{"compound": "Cs2K4I5Br", "space_group": "Amm2", "method": "r2SCAN+D4", "mean electron effective mass [electron masses]": 0.36}
{"compound": "CoCu₅Al(112̄0)", "space_group": "R3m, #160", "system": "film thickness 5.1 Å", "method": "DFT (r2SCAN)", "spin polarisation near the Fermi level [%]": -21.30, "largest spin moment on one atom [μB]": 2.093}
{"compound": "Mn₂PtCu", "space_group": "F222, #22", "method": "r2SCAN+rVV10", "remark": "not the ground state", "volume [Å³ per atom]": 14.0}
{"compound": "SnSO₅", "space_group": "C2/c, #15", "method": "DFT (r2SCAN)", "bulk modulus [GPa]": 67}
{"compound": "Y₂Pt(001)", "space_group": "Pnma, #62", "system": "film thickness 17.4 Å", "method": "PET-OMat-S (machine-learned potential)", "surface energy [J/m²]": 0.78}
{"compound": "iridium (Ir)", "space_group": "R3̄m, #166", "system": "(101̄1) surface, film thickness 11.7 Å", "method": "SG4", "computed band gap [eV]": 0.00, "measured": "bulk Ir (phase not stated): band gap 0 eV (metallic, no gap)"}
{"compound": "FeB-type titanium monosilicide(110)", "system": "film thickness 6.3 Å", "method": "DFT-PBEsol", "work function [eV]": 4.07}
{"compound": "P₂S₇", "space_group": "P1̄, #2", "method": "rVV10", "computed widest gap near the Fermi level [eV]": 1.593, "computed gap between filled and empty levels [eV]": 1.593}
{"compound": "AlBN₂(112̄0)", "space_group": "R3m, #160", "system": "film thickness 4.3 Å", "method": "SCAN+rVV10", "ionization potential [eV]": 5.00}
{"compound": "Ta₃MoSi₂", "space_group": "Fmm2, #42", "system": "Hᵢ⁰ defect, pure-element reservoirs, 36-atom supercell", "method": "DFT-PBEsol", "formation energy [eV]": -0.36}
{"compound": "La₂Ni₂O₅", "space_group": "C2/c, #15", "system": "S_O defect (4-fold site), site fraction 1/20", "method": "BEEF-vdW", "remark": "doubtful: the moment doesn't fit the electron count, so bands are partly filled on this k-mesh", "net spin moment of the cell [μB]": 7.017, "largest spin moment on one atom [μB]": 1.344}
{"compound": "Pd₃SbO₈", "space_group": "R3̄m, #166", "system": "Va_O⁰ defect (next to 2 Pd and 1 Sb), 24 atoms per supercell", "method": "PBEsol+DMFT", "largest lasting moment of a d shell in the paramagnet [μB]": 0.056, "largest instantaneous moment of a d shell [μB]": 1.116}
{"compound": "K2VCl3F", "space_group": "Immm", "system": "(010) surface, 7.3 Å film", "method": "DFT (r2SCAN)", "remark": "not the ground state", "net magnetic moment [μB per atom]": 0.43}
{"compound": "Fe₇Co₂", "space_group": "P3̄m1, #164", "system": "Al_Fe defect (next to 4 Co and 4 Fe), site fraction 1/28", "method": "SevenNet-l3i5 (machine-learned potential)", "substitution energy [eV]": -1.25}
{"compound": "Sr₆Zn₅Al", "space_group": "P2/m, #10", "system": "Pb_Al defect, site fraction 1/4", "method": "DFT-PBEsol", "density of states within about 0.4 eV of the Fermi level [states/eV per atom]": 0.664}
{"compound": "Rb₂Pd₃S₄(010)", "space_group": "Fddd, #70", "system": "film thickness 8.0 Å", "method": "r2SCAN+rVV10", "work function [eV]": 4.53}
{"compound": "ordered Ba₀.₅Sr₀.₅Si₂", "space_group": "P2/m, #10", "method": "DFT-PBEsol", "transverse speed of sound in a polycrystal [km/s]": 3.137, "elastic Debye temperature [K]": 359.9}
{"compound": "Hf2CrSi2", "space_group": "P4/mbm", "system": "(100) surface, 9.6 Å film", "method": "DFT-PBEsol", "net magnetic moment [μB per atom]": 0.34}
{"compound": "LaGa₃Al", "space_group": "I4mm, #107", "system": "Alᵢ⁰ defect, pure-element reservoirs, 25-atom supercell", "method": "hybrid DFT (HSE06)", "remark": "doubtful: it includes the strain energy of another functional's geometry", "formation energy [eV]": 3.19}
{"compound": "AgCu2I4", "space_group": "P-42m", "system": "neutral I vacancy, 28-atom cell, from the pure elements", "method": "MACE-MPA-0 (machine-learned potential)", "formation energy [eV]": 0.91}
{"compound": "ordered InP₀.₅As₀.₅", "space_group": "Pmc2₁, #26", "method": "LAK", "remark": "doubtful: it includes the strain energy of another functional's geometry", "formation energy [eV per atom]": -0.44}
{"compound": "NiGa2Al", "space_group": "Cmcm", "method": "GAM", "density of states within about 0.2 eV of the Fermi level [states/eV per atom]": 0.264}
{"compound": "Sc₂InGa₄AlAs₈", "space_group": "Pm, #6", "method": "PET-OMat-S (machine-learned potential)", "shear modulus (Hill average) [GPa]": 20.42, "Young's modulus (Hill average) [GPa]": 54.50, "highest zone-centre vibration of the computed cell [cm⁻¹]": 334.6, "energy of mixing from In3Ga4AlAs8 and Sc3Ga4AlAs8 in the Pm structure [meV/atom]": 6.304, "Poisson's ratio (Hill average)": 0.335, "longitudinal speed of sound in a polycrystal [km/s]": 4.293}
{"compound": "NbSi2", "space_group": "P3112", "system": "Zr substituting for Nb, 1 in 9", "method": "PET-OMat-S (machine-learned potential)", "substitution energy [eV]": 0.15}